1. orthorhombic Hg3Te2S in Imm2: r2SCAN+rVV10 density ρ 7.83 g cm⁻³, signed distance to the hull of all other phases (positive above) 29 meV/atom, E_coh 1.88 eV atom⁻¹, density of states at the Fermi level 0.01 per eV per atom